Calculated properties

Within r2SCAN, tetragonal Ga₂Pd₂Y [I4/mmm, tetragonal] is found to have an enthalpy of formation of -0.82 eV per atom.